* HfSnPtSe6 (P3m1): r2SCAN+D3(BJ) formation enthalpy -0.81 eV atom⁻¹
* In6Au2Pd (C2/m), C2/m configuration: PET-OMat-S (machine-learned potential) Voigt–Reuss–Hill shear modulus 23.05 GPa, Young's modulus (Voigt–Reuss–Hill average) 61.02 GPa, Γ-point frequency of the computational cell's topmost phonon branch 153.7 cm⁻¹, energy per atom referenced to the Immm atomic arrangement 1.306 meV atom⁻¹, Hill-averaged Poisson ratio 0.324, longitudinal wave velocity of the polycrystalline aggregate 3.111 km/s